Calculated properties

1. amorphous InGaZnO4, reaction In-O + H2 → In-H + H-O of one molecule with one In-O bond, mean over 3 typical bonds: PBE0-D3(BJ) on r2SCAN+rVV10 geometries (remark: barely checked against measurements; a learned potential made the glass; probably about 0.2 eV too low, to judge by coupled cluster on molecules; the search is unsure in glasses with a metal; reducing the cations instead may be far more favourable) transition-state energy (relative to the free gas and the empty glass) 1.61 eV
2. AlCp adsorbed on Al/Cu-terminated η2-CuAl(001) (axes b < c < a): RPBE//rev-vdW-DF2 (remark: the same calculation in rev-vdW-DF2 missed its lab check) formation energy (against AlCp(g)) -0.81 eV, formation energy (against Al(s), CH4(g) and H2(g)) 6.41 eV
3. the aqueous cleavage of the Ge-Ge bond of GeH2(GeH3)-GeH3 (a cluster model of germanium) by water, 1 further explicit water, in pure water, direct path with no adduct: r2SCAN-D4/SMD//B3LYP-D4 (remark: this method missed its lab check; the change with temperature is unreliable; a lower path may exist; ωB97M-V's barriers for Ge and SiGe are far above those from measured etch rates) log10 of the Eyring rate per bond in s⁻¹ (80 °C, in pure water) -15.2, log10 of the Eyring rate per bond in s⁻¹ (160 °C, in pure water) -11.2
4. pristine (111) facet of Rh, ordered monolayer of the thiol C11H24S (R-SH → RS* + ½ H2, R = undecyl), 5.36 molecules per nm², 1 per cell: r2SCAN+rVV10 on rev-vdW-DF2 geometries (remark: this kind of calculation missed its lab check; such changes were mostly too negative) change in work function on coating -1.97 eV
5. HfO2 (space group Pca21), Sc on Hf's site next to interstitial H, charge -1, spin 1/2, about C1 symmetry, nucleus: H with 1 O at 1.03 Å, 2 Hf at 2.32 to 2.57 Å and 1 Sc at 2.39 Å, part of the defect and with the most spin: DD-PBE0 on HSE06 geometries (remark: this charge is never the stable one; the electron may be partly the host's own) isotropic ¹H hyperfine coupling a 19.7 MHz, axial ¹H hyperfine coupling b (A∥ = a + 2b) 21.0 MHz, net spin on the atom (in its Voronoi cell) 0.256 electrons
6. Hf (space group P6_3/mmc), Ru substituting for Hf at the I2 intrinsic stacking fault on (0001): RPBE on r2SCAN geometries (remark: not checked against measurements; a lower structure may be missing) segregation energy (on the site nearest the fault plane, negative if bound) 0.012 eV, segregation energy (on the lowest site near the fault, negative if bound) -0.146 eV
7. uncoated θ-TaN(0001) whose outermost layer is Ta, ordered monolayer of the thiol C12H26S (R-SH → RS* + ½ H2, R = dodecyl), 5.38 molecules per nm², 2 per cell: rev-vdW-DF2 (remark: not checked against measurements) work function of the uncoated surface 5.29 eV
8. V_O with added N near the a-SiO2/a-InGaZnO4 interface, 3.1 Å into the amorphous InGaZnO4 from interface 2: TASK (remark: one site in one model; a metastable level in HSE06; the glass itself may hold the carrier; includes a wider rearrangement of the stack; the same calculation in HSE06 missed its lab check) transition level above valence band of amorphous InGaZnO4 (+3/+2) 0.81 eV
9. wet-etch step in which aqueous H2PO4⁻ breaks the Zr-O bond of the ZrO2 cluster model Zr(OH)3-OZr(OH)3, 3 further explicit waters, etchant at 1 mol/L, a path on which the metal first binds the new group: ωB97M-V/SMD//B3LYP-D4 (remark: this method missed its lab check; includes the metal's uptake of water; the metal may hold too few waters; forms with a further bridge, which can be much lower, were left out) Gibbs energy of the reactant complex relative to the separated reactants (25 °C) -75.7 kJ/mol, Gibbs energy of the first transition state relative to the separated reactants (Zr-O forms and H transfer, 25 °C) -68.0 kJ/mol, Gibbs energy of the second intermediate relative to the separated reactants (with the bond whole and a new group other than water on the metal, 25 °C) -86.5 kJ/mol, Gibbs energy of the third transition state relative to the separated reactants (Zr-O breaks, 25 °C) -68.6 kJ/mol, Gibbs energy of the product complex relative to the separated reactants (25 °C) -101.6 kJ/mol
10. gaseous Zn(C8H14NO)2 (C8H14NO has SMILES CC([O-])=CC(C)=NC(C)C), from the crystal with space group Iba2, 4 formula units per primitive cell: rev-vdW-DF2 dipole moment 2.95 D, lowest harmonic wavenumber 35 cm-1, mean Zn-O bond length 1.963 Å, mean Zn-N bond length 1.986 Å
11. beta-Ga2O3 (space group C2/m), Cd on Ga's site, charge +1, spin 1, on the Ga site with 6 O at a mean 2.00 Å, about Cs symmetry: PBEsol on HSE06 geometries net spin on all the Cd atoms 0.21 electrons, net spin on all the Ga atoms -0.01 electrons, net spin on all the O atoms 1.80 electrons
12. sixfold-coordinated site on GaF3(01-12), reaction Ga(NMe2)* + F* + HNMe2(g) → Ga(NMe2)2* + HF(g) at a top Ga atom (originally bonded to 6 F), 2.01 nm² cell: RPBE//r2SCAN+rVV10 (remark: not checked against measurements; a state may be metastable) reaction energy of the ligand's uptake 1.14 eV
13. a single Al adatom at an A step (with a square microfacet), with Mg in every second site of its edge, of Al(111): transition-state theory on RPBE with r2SCAN+rVV10's prefactor (remark: the same calculation in r2SCAN+rVV10 missed its lab check on barriers; the adatom is metastable, as it's lower once it enters or rearranges the surface; the added element's arrangement is assumed; the prefactor is assumed, and may be tenfold off) rate per path of descending the step by exchange (25 °C) 4.7e+10 s⁻¹, rate per path of descending the step by exchange (100 °C) 1.1e+11 s⁻¹
14. gaseous ZnEt(NEt2), name: (diethylamido)(ethyl)zinc: binary-encounter-Bethe (BEB) theory on G0W0 levels//ωB97X-D3(BJ) (remark: not checked against measurements) total electron-impact ionization cross section at 50 eV 21.8 Å², total electron-impact ionization cross section at 70 eV 23.2 Å², total electron-impact ionization cross section at 100 eV 22.8 Å², total electron-impact ionization cross section at 200 eV 18.7 Å², total electron-impact ionization cross section at 500 eV 11.4 Å², total electron-impact ionization cross section at 1000 eV 7.06 Å²
15. the second intermediate in the aqueous cleavage of the Ge-Ge bond of GeH(OH)2-GeH3 (a cluster model of germanium) by HF2⁻ with NH4⁺, 3 further explicit waters, etchant at 1 mol/L, its parts already together, associative path; at this point: with the bond broken and a new group on the center: B3LYP-D4/C-PCM Ge-Ge distance (bond to the leaving group) 4.308 Å, Ge-F distance (new bond) 1.779 Å, angle between the new bond and the bond to the leaving group 75 degrees
16. amorphous In-Zn-O with In:Zn = 1:1, In atom (bonded to 5 O at 2.08 to 2.18 Å), defect-free, quenched sample 6: DFT-r2SCAN (remark: such values missed their lab check, which had only other elements; a learned potential made the glass) quadrupole coupling C_Q of ¹¹⁵In 284 MHz, field-gradient asymmetry η 0.43